Simulation summary

the gas-phase dissociative electron attachment e⁻ + HfI(NMe2)3 → Hf(NMe2)3⁻ + I by r2SCAN-D4//ωB97X-D3(BJ) (remark: not checked against measurements) => reaction threshold energy from thermochemistry at 0 K 4.16 eV
gas-phase dissociative ionization e⁻ + Cu(OH)(dmap) → Cu(dmap) + OH⁺ + 2 e⁻, dmap: 1-dimethylamino-2-propoxo by PBE0-D3(BJ)//ωB97X-D3(BJ) (remark: not checked against measurements) => reaction threshold energy from thermochemistry at 0 K 16.33 eV
the gas-phase ion-pair formation e⁻ + Ti(SiMe3)Cl3 → TiCl3⁻ + SiMe3⁺ + e⁻ by B2GP-PLYP-D3(BJ)//ωB97X-D3(BJ) (remark: not checked against measurements) => reaction threshold energy from thermochemistry at 0 K 6.25 eV
gas-phase ion-pair dissociation e⁻ + AlO(OH) → Al(OH)⁺ + O⁻ + e⁻ by ωB97M-V//ωB97X-D3(BJ) (remark: not checked against measurements) => reaction threshold energy from thermochemistry at 0 K 11.79 eV
the gas-phase dissociative electron attachment e⁻ + NiOCl → NiO⁻ + Cl by ωB97M-V//ωB97X-D3(BJ) (remark: not checked against measurements; a ground state's spin is unsure) => reaction threshold energy from thermochemistry at 0 K 2.21 eV
gas-phase dissociative electron attachment e⁻ + SiH2(NHtBu)2 → SiH(NHtBu)2⁻ + H by B2GP-PLYP-D3(BJ)//ωB97X-D3(BJ) (remark: not checked against measurements) => reaction threshold energy from thermochemistry at 0 K 2.97 eV
gas-phase electron-impact dissociative ionization P(O)H + e⁻ → O⁺ + PH + 2e⁻ by CCSD(T)//ωB97X-D3(BJ) (remark: not checked against measurements) => reaction threshold energy from thermochemistry at 0 K 19.30 eV
gas-phase electron–SiCl3(NCO) collision process yielding the SiCl2(NCO)⁺ fragment ion, a neutral Cl atom and 2 free electrons by B2GP-PLYP-D3(BJ)//ωB97X-D3(BJ) (remark: not checked against measurements) => reaction threshold energy from thermochemistry at 0 K 12.29 eV
ion-pair production in the gas phase (e + SiH2(CF3) → SiH2⁺ + CF3⁻ + e) by B2GP-PLYP-D3(BJ)//ωB97X-D3(BJ) (remark: not checked against measurements) => reaction threshold energy from thermochemistry at 0 K 9.88 eV
the gas-phase ion-pair formation e⁻ + AlCl(OSiH3) → AlCl⁺ + SiH3O⁻ + e⁻ by PBE0-D3(BJ)//ωB97X-D3(BJ) (remark: not checked against measurements) => reaction threshold energy from thermochemistry at 0 K 9.73 eV
the gas-phase dissociative ionization e⁻ + (CH2SiCl2)2 → C2H3Cl4Si2⁺ (SMILES Cl[Si]1(Cl)[CH][Si](Cl)(Cl)C1) (rearranged) + H + 2 e⁻, parent molecule: 1,1,3,3-tetrachloro-1,3-disilacyclobutane by PBE0-D3(BJ)//ωB97X-D3(BJ) (remark: not checked against measurements) => reaction threshold energy from thermochemistry at 0 K 12.55 eV
gas-phase dissociative electron attachment e⁻ + TaPhF4 → TaF4 + Ph⁻ by PBE0-D3(BJ)//ωB97X-D3(BJ) (remark: not checked against measurements) => reaction threshold energy from thermochemistry at 0 K 2.53 eV
the gas-phase ion-pair formation e⁻ + HfCl(OH)2 → Hf(OH)2⁺ + Cl⁻ + e⁻ by ωB97M-V//ωB97X-D3(BJ) (remark: not checked against measurements) => reaction threshold energy from thermochemistry at 0 K 8.11 eV
gas-phase dissociative electron attachment e⁻ + C6F14 → n-C4F9 + C2F5⁻, parent molecule: perfluorohexane by PBE0-D3(BJ)//ωB97X-D3(BJ) (remark: not checked against measurements) => reaction threshold energy from thermochemistry at 0 K 1.73 eV
gas-phase ion-pair formation e⁻ + Ti(NH2)2(NMe2)2 → Ti(NH2)2(NMe2)⁺ + NMe2⁻ + e⁻ by r2SCAN-D4//ωB97X-D3(BJ) (remark: not checked against measurements) => reaction threshold energy from thermochemistry at 0 K 8.68 eV
gas-phase dissociative electron attachment e⁻ + ZnH(OEt) → ZnH + OEt⁻ by ωB97M-V//ωB97X-D3(BJ) (remark: not checked against measurements) => reaction threshold energy from thermochemistry at 0 K 2.11 eV
gas-phase dissociative ionization e⁻ + SnMeF → SnF + CH3⁺ + 2 e⁻ by ωB97M-V//ωB97X-D3(BJ) (remark: not checked against measurements) => reaction threshold energy from thermochemistry at 0 K 12.16 eV
gas-phase dissociative electron attachment e⁻ + Zn(allyl)Me → ZnMe + allyl⁻ by PBE0-D3(BJ)//ωB97X-D3(BJ) (remark: not checked against measurements) => reaction threshold energy from thermochemistry at 0 K 1.91 eV
gas-phase dissociative ionization e⁻ + Ga(acac) → Ga⁺ + acac + 2 e⁻, acac: acetylacetonato by CCSD(T)//ωB97X-D3(BJ) (remark: not checked against measurements) => reaction threshold energy from thermochemistry at 0 K 10.30 eV
gas-phase dissociative electron attachment e⁻ + Co(CO)(NO)(CNMe) → Co(CO)(NO)⁻ + CNMe, CNMe: methyl isocyanide by B2GP-PLYP-D3(BJ)//ωB97X-D3(BJ) (remark: not checked against measurements) => reaction threshold energy from thermochemistry at 0 K 0.36 eV
the gas-phase dissociative electron attachment e⁻ + AlH(NCO) → AlH + NCO⁻ by CCSD(T)//ωB97X-D3(BJ) (remark: not checked against measurements) => reaction threshold energy from thermochemistry at 0 K 0.20 eV
gas-phase dissociative electron attachment e⁻ + Si(allyl)Cl3 → SiCl3⁻ + allyl by CCSD(T)//ωB97X-D3(BJ) (remark: not checked against measurements) => reaction threshold energy from thermochemistry at 0 K 0.45 eV
gas-phase dissociative ionization e⁻ + Te(SiMe3)Cl → Te(SiMe3) + Cl⁺ + 2 e⁻ by B2GP-PLYP-D3(BJ)//ωB97X-D3(BJ) (remark: not checked against measurements) => reaction threshold energy from thermochemistry at 0 K 15.43 eV
the gas-phase dissociative electron attachment e⁻ + C2H4 → C2H3 + H⁻, parent molecule: ethylene by r2SCAN-D4//ωB97X-D3(BJ) (remark: not checked against measurements) => reaction threshold energy from thermochemistry at 0 K 3.79 eV
gas-phase dissociative electron attachment e⁻ + GeMe2Cl → GeMe2⁻ + Cl by ωB97M-V//ωB97X-D3(BJ) (remark: not checked against measurements) => reaction threshold energy from thermochemistry at 0 K 2.64 eV
gas-phase electron–WH2F3 collision process yielding the WHF3⁺ fragment ion, a neutral H atom and 2 free electrons by r2SCAN-D4//ωB97X-D3(BJ) (remark: not checked against measurements) => reaction threshold energy from thermochemistry at 0 K 10.72 eV
gas-phase dissociative electron attachment e⁻ + Ru(allyl)Br → RuBr⁻ + allyl by r2SCAN-D4//ωB97X-D3(BJ) (remark: not checked against measurements) => reaction threshold energy from thermochemistry at 0 K 1.66 eV
the gas-phase ion-pair formation e⁻ + MoHF5 → MoHF4⁺ (rearranged) + F⁻ + e⁻ by PBE0-D3(BJ)//ωB97X-D3(BJ) (remark: not checked against measurements; lacks the spin-orbit correction) => reaction threshold energy from thermochemistry at 0 K 9.43 eV
gas-phase dissociative ionization e⁻ + MoO2Cl(OiPr) → MoO2(OiPr) + Cl⁺ + 2 e⁻ by r2SCAN-D4//ωB97X-D3(BJ) (remark: not checked against measurements) => reaction threshold energy from thermochemistry at 0 K 17.49 eV
electron-impact cracking of Zn(SiCl3)Cl gas to ZnCl⁺ + SiCl3 + 2e⁻ by PBE0-D3(BJ)//ωB97X-D3(BJ) (remark: not checked against measurements) => reaction threshold energy from thermochemistry at 0 K 11.92 eV
gas-phase ion-pair dissociation e⁻ + HfCl3I → HfCl3⁺ + I⁻ + e⁻ by r2SCAN-D4//ωB97X-D3(BJ) (remark: not checked against measurements) => reaction threshold energy from thermochemistry at 0 K 8.48 eV
the gas-phase dissociative electron attachment e⁻ + Ga(CH2tBu)Cl2 → Ga(CH2tBu)Cl + Cl⁻ by PBE0-D3(BJ)//ωB97X-D3(BJ) (remark: not checked against measurements) => reaction threshold energy from thermochemistry at 0 K 0.78 eV